{"formula": "HfN", "sg": "Fm-3m, No. 225", "case": "Ge dissolved, chemical-potential range limited by precipitation of the pure elements or by vacancies forming spontaneously, without other compounds as competing phases", "xc": "RPBE on r2SCAN geometries", "remark": "the same calculation in r2SCAN missed its lab check", "equilibrium Ea for Hf-vacancy-assisted diffusion from the ground-state site, Hf-rich [eV]": 5.14, "equilibrium Ea for N-vacancy-assisted diffusion from the ground-state site, Hf-rich [eV]": 3.23, "equilibrium Ea for Hf-vacancy-assisted diffusion from the ground-state site, N-rich [eV]": 2.98, "equilibrium Ea for N-vacancy-assisted diffusion from the ground-state site, N-rich [eV]": 4.14}